Computed values

According to r2SCAN, Ni2Ta9S6 (P-62m, #189) has a volume of 17.8 A^3/atom.

At the r2SCAN level, WNi2Ir (Cmcm, #63) shows a volume of 12.7 A^3/atom.

According to r2SCAN+U, Ra5Ni5F29 (P1, #1) (remark: the magnetic order is undecided) has a site magnetic moment (max.) of 0.86 Bohr magnetons, a magnetization of 0.02 T and an energy gain of the FM state over the most stable alternative spin configuration of 0.0 meV per magnetic atom.

At the r2SCAN level, RbAuUNTe (P4/nmm, #129) shows a formation energy of -1.16 eV per atom.